## monoclinic Sb$_4$SeS$_5$ in Cm, free-standing 2D crystal, 2L
PBE0@PBE results
remark: doubtful
conduction band minimum below the vacuum level: 4.45 eV